Crystal  Case  Theory  Remark  Hirshfeld spin on each CH₃ ligand
gaseous MoCpMe2⁺  triplet, cation of: (cyclopentadienyl)dimethylmolybdenum  ωB97X-D3(BJ)  a ground state's spin is unsure  0.04